* amorphous Si55N8H37 (at.%, 1.890 g/cm3): r2SCAN+rVV10 (remark: a learned potential made the glass) Young's modulus 59.1 GPa, mean bond length 2.237 Å, formation energy 0.0350 eV/atom, pressure 0.52 GPa
* amorphous Si54C46 (at.%, 2.662 g/cm3): r2SCAN+rVV10 (remark: a learned potential made the glass) Young's modulus 248 GPa, mean bond length 1.964 Å, formation energy 0.188 eV/atom